Simulation summary

* CH₃Cl* dissociation into CH₃* and Cl* on the Si-terminated C49-TiSi₂(021) surface (a < c < b): rev-vdW-DF2 TS C···Cl distance (bond cleavage) 2.34 Å, imaginary frequency of the transition state (magnitude, rigid slab) 330 cm⁻¹, Q_ads^TS (Bader, net) -0.46 e, zero-point vibrational energy correction to the forward reaction barrier -0.10 eV